Calculated properties

amorphous Sn63Ga32Zn5 oxide was studied in r²SCAN+rVV10 (remark: a learned potential made the glass; this method failed its lab check; its conductivities tend to be low), where its Allen–Feldman thermal conductivity κ_AF at T = 600 K equals 0.975 W/(m K).
Within r²SCAN+rVV10, C54N14O10Si22 glass (mass density 2.592 g cm⁻³) (remark: a learned potential made the glass; this method failed its lab check; its conductivities tend to be low) is found to have an Allen–Feldman thermal conductivity κ_AF at T = 100 K of 0.422 W/(m K), an Allen–Feldman thermal conductivity κ_AF at T = 150 K of 0.706 W/(m K), an Allen–Feldman thermal conductivity κ_AF at T = 200 K of 0.942 W/(m K), an Allen–Feldman thermal conductivity κ_AF at T = 250 K of 1.13 W/(m K), an Allen–Feldman thermal conductivity κ_AF at T = 400 K of 1.47 W/(m K) and an Allen–Feldman thermal conductivity κ_AF at T = 500 K of 1.59 W/(m K).
Within r²SCAN+rVV10, Hf0.68Zr0.23Al0.09O1.955 glass (remark: a learned potential made the glass; this method failed its lab check; its conductivities tend to be low) is found to have an Allen–Feldman thermal conductivity κ_AF at T = 600 K of 1.02 W/(m K).
In11Te89 glass was studied in r²SCAN+rVV10 (remark: a learned potential made the glass; this method failed its lab check; its conductivities tend to be low), where its Allen–Feldman thermal conductivity κ_AF at T = 100 K equals 0.126 W/(m K), its Allen–Feldman thermal conductivity κ_AF at T = 150 K equals 0.130 W/(m K), its Allen–Feldman thermal conductivity κ_AF at T = 200 K equals 0.132 W/(m K), its Allen–Feldman thermal conductivity κ_AF at T = 250 K equals 0.133 W/(m K), its Allen–Feldman thermal conductivity κ_AF at T = 400 K equals 0.134 W/(m K) and its Allen–Feldman thermal conductivity κ_AF at T = 500 K equals 0.134 W/(m K).
As15Ge24S32Te29 glass was studied in r²SCAN+rVV10 (remark: a learned potential made the glass; this method failed its lab check; its conductivities tend to be low), where its Allen–Feldman thermal conductivity κ_AF at T = 100 K equals 0.128 W/(m K), its Allen–Feldman thermal conductivity κ_AF at T = 150 K equals 0.136 W/(m K), its Allen–Feldman thermal conductivity κ_AF at T = 200 K equals 0.140 W/(m K), its Allen–Feldman thermal conductivity κ_AF at T = 250 K equals 0.142 W/(m K), its Allen–Feldman thermal conductivity κ_AF at T = 400 K equals 0.144 W/(m K) and its Allen–Feldman thermal conductivity κ_AF at T = 500 K equals 0.145 W/(m K).
Si0.62Sr0.38OxNy glass (N/(N+O) = 0.37) was studied in r²SCAN+rVV10 (remark: a learned potential made the glass; this method failed its lab check; its conductivities tend to be low), where its Allen–Feldman thermal conductivity κ_AF at T = 600 K equals 0.815 W/(m K).
Within r²SCAN+rVV10, Ta0.58Zr0.42O2.29 glass (remark: a learned potential made the glass; this method failed its lab check; its conductivities tend to be low) is found to have an Allen–Feldman thermal conductivity κ_AF at T = 100 K of 0.407 W/(m K), an Allen–Feldman thermal conductivity κ_AF at T = 150 K of 0.562 W/(m K), an Allen–Feldman thermal conductivity κ_AF at T = 200 K of 0.676 W/(m K), an Allen–Feldman thermal conductivity κ_AF at T = 250 K of 0.759 W/(m K), an Allen–Feldman thermal conductivity κ_AF at T = 400 K of 0.897 W/(m K) and an Allen–Feldman thermal conductivity κ_AF at T = 500 K of 0.942 W/(m K).
Ge29Se39Si32 glass was studied in r²SCAN+rVV10 (remark: a learned potential made the glass; this method failed its lab check; its conductivities tend to be low), where its Allen–Feldman thermal conductivity κ_AF at T = 100 K equals 0.193 W/(m K), its Allen–Feldman thermal conductivity κ_AF at T = 150 K equals 0.213 W/(m K), its Allen–Feldman thermal conductivity κ_AF at T = 200 K equals 0.222 W/(m K), its Allen–Feldman thermal conductivity κ_AF at T = 250 K equals 0.227 W/(m K), its Allen–Feldman thermal conductivity κ_AF at T = 400 K equals 0.233 W/(m K) and its Allen–Feldman thermal conductivity κ_AF at T = 500 K equals 0.234 W/(m K).
Within r²SCAN+rVV10, amorphous Ta89Sc11 oxide (remark: a learned potential made the glass; this method failed its lab check; its conductivities tend to be low) is found to have an Allen–Feldman thermal conductivity κ_AF at T = 100 K of 0.345 W/(m K), an Allen–Feldman thermal conductivity κ_AF at T = 150 K of 0.467 W/(m K), an Allen–Feldman thermal conductivity κ_AF at T = 200 K of 0.556 W/(m K), an Allen–Feldman thermal conductivity κ_AF at T = 250 K of 0.622 W/(m K), an Allen–Feldman thermal conductivity κ_AF at T = 400 K of 0.735 W/(m K) and an Allen–Feldman thermal conductivity κ_AF at T = 500 K of 0.773 W/(m K).
SiOxNy glass (N/(N+O) = 0.77) was studied in r²SCAN+rVV10 (remark: a learned potential made the glass; this method failed its lab check; its conductivities tend to be low), where its Allen–Feldman thermal conductivity κ_AF at T = 600 K equals 1.73 W/(m K).
Within r²SCAN+rVV10, Ge12Sb19Se41Te28 glass (remark: a learned potential made the glass; this method failed its lab check; its conductivities tend to be low) is found to have an Allen–Feldman thermal conductivity κ_AF at T = 600 K of 0.133 W/(m K).
Te0.6Se0.3Ge0.1 glass was studied in r²SCAN+rVV10 (remark: a learned potential made the glass; this method failed its lab check; its conductivities tend to be low), where its Allen–Feldman thermal conductivity κ_AF at T = 600 K equals 0.132 W/(m K).
Si0.74Ba0.26O1.74 glass was studied in r²SCAN+rVV10 (remark: a learned potential made the glass; this method failed its lab check; its conductivities tend to be low), where its Allen–Feldman thermal conductivity κ_AF at T = 600 K equals 0.758 W/(m K).
Within r²SCAN+rVV10, Zr0.53Al0.36Ta0.11O1.875 glass (remark: a learned potential made the glass; this method failed its lab check; its conductivities tend to be low) is found to have an Allen–Feldman thermal conductivity κ_AF at T = 600 K of 1.19 W/(m K).
amorphous Sn48Zn37Ge15 oxide was studied in r²SCAN+rVV10 (remark: a learned potential made the glass; this method failed its lab check; its conductivities tend to be low), where its Allen–Feldman thermal conductivity κ_AF at T = 600 K equals 0.908 W/(m K).
Within r²SCAN+rVV10, Si0.61Al0.24Ca0.15OxNy glass (N/(N+O) = 0.16) (remark: a learned potential made the glass; this method failed its lab check; its conductivities tend to be low) is found to have an Allen–Feldman thermal conductivity κ_AF at T = 100 K of 0.448 W/(m K), an Allen–Feldman thermal conductivity κ_AF at T = 150 K of 0.647 W/(m K), an Allen–Feldman thermal conductivity κ_AF at T = 200 K of 0.787 W/(m K), an Allen–Feldman thermal conductivity κ_AF at T = 250 K of 0.889 W/(m K), an Allen–Feldman thermal conductivity κ_AF at T = 400 K of 1.06 W/(m K) and an Allen–Feldman thermal conductivity κ_AF at T = 500 K of 1.13 W/(m K).
Within r²SCAN+rVV10, Si0.73C0.27 glass (mass density 2.223 g cm⁻³) (remark: a learned potential made the glass; this method failed its lab check; its conductivities tend to be low) is found to have an Allen–Feldman thermal conductivity κ_AF at T = 600 K of 0.769 W/(m K).
In0.41Zn0.4Hf0.19O1.395 glass was studied in r²SCAN+rVV10 (remark: a learned potential made the glass; this method failed its lab check; its conductivities tend to be low), where its Allen–Feldman thermal conductivity κ_AF at T = 600 K equals 0.903 W/(m K).
Within r²SCAN+rVV10, Si0.55Y0.36Ca0.09O1.73 glass (remark: a learned potential made the glass; this method failed its lab check; its conductivities tend to be low) is found to have an Allen–Feldman thermal conductivity κ_AF at T = 600 K of 0.825 W/(m K).
Within r²SCAN+rVV10, C0.38H0.24B0.2N0.18 glass (mass density 3.118 g cm⁻³) (remark: a learned potential made the glass; the glass is under strong stress; this method failed its lab check; its conductivities tend to be low) is found to have an Allen–Feldman thermal conductivity κ_AF at T = 100 K of 0.449 W/(m K), an Allen–Feldman thermal conductivity κ_AF at T = 150 K of 0.870 W/(m K), an Allen–Feldman thermal conductivity κ_AF at T = 200 K of 1.29 W/(m K), an Allen–Feldman thermal conductivity κ_AF at T = 250 K of 1.67 W/(m K), an Allen–Feldman thermal conductivity κ_AF at T = 400 K of 2.51 W/(m K) and an Allen–Feldman thermal conductivity κ_AF at T = 500 K of 2.85 W/(m K).
Ge8Se92 glass was studied in r²SCAN+rVV10 (remark: a learned potential made the glass; this method failed its lab check; its conductivities tend to be low), where its Allen–Feldman thermal conductivity κ_AF at T = 100 K equals 0.120 W/(m K), its Allen–Feldman thermal conductivity κ_AF at T = 150 K equals 0.126 W/(m K), its Allen–Feldman thermal conductivity κ_AF at T = 200 K equals 0.128 W/(m K), its Allen–Feldman thermal conductivity κ_AF at T = 250 K equals 0.129 W/(m K), its Allen–Feldman thermal conductivity κ_AF at T = 400 K equals 0.131 W/(m K) and its Allen–Feldman thermal conductivity κ_AF at T = 500 K equals 0.131 W/(m K).
In0.65Zn0.18Ga0.11Si0.06O1.44 glass was studied in r²SCAN+rVV10 (remark: a learned potential made the glass; this method failed its lab check; its conductivities tend to be low), where its Allen–Feldman thermal conductivity κ_AF at T = 600 K equals 0.874 W/(m K).
Within r²SCAN+rVV10, H0.38Si0.34N0.28 glass (mass density 1.779 g cm⁻³) (remark: a learned potential made the glass; this method failed its lab check; its conductivities tend to be low) is found to have an Allen–Feldman thermal conductivity κ_AF at T = 600 K of 0.621 W/(m K).
amorphous Zr58Hf42 oxynitride with 30% N was studied in r²SCAN+rVV10 (remark: a learned potential made the glass; this method failed its lab check; its conductivities tend to be low), where its Allen–Feldman thermal conductivity κ_AF at T = 100 K equals 0.438 W/(m K), its Allen–Feldman thermal conductivity κ_AF at T = 150 K equals 0.618 W/(m K), its Allen–Feldman thermal conductivity κ_AF at T = 200 K equals 0.752 W/(m K), its Allen–Feldman thermal conductivity κ_AF at T = 250 K equals 0.847 W/(m K), its Allen–Feldman thermal conductivity κ_AF at T = 400 K equals 0.998 W/(m K) and its Allen–Feldman thermal conductivity κ_AF at T = 500 K equals 1.04 W/(m K).